Computed values

## NaLaNiCuAs$_2$ (space group P-6m2, #187), biaxially strained by -1.6% in the (0001) plane
r2SCAN+SOC results
calculated VBM–CBM gap: 0.00 eV